| Compound | Functional | Distance to the nearest Pd atom (at its lowest site) [Å] | Height above the clean surface's outermost atom (at its lowest site) [Å] | Bader charge (at its lowest site) [e] | Magnitude of its Hirshfeld spin moment (at its lowest site) [μB] | Energy in the hcp hollow less that in the fcc hollow [eV] |
|---|---|---|---|---|---|---|
| a single Zn adatom on Pd(111) | GGA-PBEsol | 2.45 | 1.85 | 0.40 | 0.00 | -0.014 |